DFT results

| Formula | Case | Method | Remark | Nearest Mo neighbor distance of the N solute [Å] | Bader charge of solute N [e] | on-site moment of the N solute by Hirshfeld population analysis [μ_B] | Site volume of the N solute from Voronoi tessellation [Å³] |
|---|---|---|---|---|---|---|---|
| Mo(110)/double-layer graphene coincidence interface containing N | preferred site, 1 solute/1.12 nm², 16:22 surface cells, twisted by 6.2°, graphene strained by -0.1% and -2.6% in plane | r²SCAN+rVV10 | an idealized interface, with no sites tried inside the graphene | 1.95 | -1.45 | 0.00 | 10.6 |